Computed values

Ga-Zn-O in the amorphous phase (Ga:Zn at. ratio 1:1), O atom (of a hydroxyl; neighbours Ga at 1.83 Å (which has 4 O), Zn at 1.95 Å (4 O); H at 0.996 Å; 1.0 Å from the defect) at interstitial H (charge -1; as a hydroxyl; nearest metals Ga at 2.4 Å, Zn at 2.5 Å, Zn at 2.5 Å, Ga at 2.8 Å and Ga at 3.0 Å); LAK ΔSCF on r²SCAN geometries (remark: a learned potential made the glass; metals trap two of the electrons; without the cell's charged background, about 0.2 eV higher per unit of positive charge); core-electron binding energy shift ΔCEBE of O 1s from the O mean in the defect-free film: 1.07 eV